Simulation summary

| compound | system | functional | result |
|---|---|---|---|
| solid Cu(C5H2F7N2)2 (C5H2F7N2 has SMILES N=C(C(F)=C([NH-])C(F)(F)F)C(F)(F)F) | P-1 molecular crystal with 4 formula units in the primitive unit cell | rev-vdW-DF2 | average copper–nitrogen bond length 1.949 Å; shortest intermolecular d(F···H) 2.14 Å; shortest intermolecular d(F···C) 2.98 Å; shortest intermolecular fluorine–fluorine contact distance 2.73 Å; shortest intermolecular d(Cu···F) 3.12 Å |
| solid Cu(C13H17N2)2 (C13H17N2 has SMILES CCN=C(C)C=C([N-]C)c1ccccc1) | P-1 molecular crystal with 2 formula units in the primitive unit cell | rev-vdW-DF2 | average copper–nitrogen bond length 1.955 Å; shortest intermolecular d(C···H) 2.61 Å; shortest intermolecular hydrogen–hydrogen contact distance 2.16 Å; shortest intermolecular d(N···H) 2.74 Å; shortest intermolecular d(Cu···C) 4.21 Å |